DFT (LDA) run on TaTiSiGe in Pm finished: electronic DOS in a window of about ±0.2 eV centered on the Fermi energy = 0.531 states/eV per atom
DFT (PBEsol) run on orthorhombic PbCaHf2O6 in No. 25 finished: mass density = 8.409 g/cc, avg. NN distance r_NN = 2.081 angstrom, unit cell dimension a = 4.068 angstrom, cell length b = 5.753 angstrom, c-axis lattice parameter = 5.910 angstrom, average distance from the Pb site to its 12 nearest neighbors = 2.936 angstrom